Simulation summary

Co5Al2In intermetallic (space group I4/mmm)
functional: WC
remark: doubtful: it includes the strain energy of another functional's geometry
ΔE_mix vs. Im-3m Co5Al3 and Im-3m Co5In3: 54.07 meV per atom

Co5AlIn2 intermetallic (space group I4/mmm)
functional: DFT-HSE06
remark: doubtful: the cell and its end members may not have kept one structure
ΔE_mix vs. Im-3m Co5Al3 and Im-3m Co5In3: 56.79 meV per atom